Calculated properties

According to DFT-LDA, MgScCo2Ni2 in Imm2 (remark: doubtful: it includes the strain energy of another functional's geometry) has an energy of mixing from MgScNi4 and MgScCo4 in the F-43m structure of 23.86 meV/atom.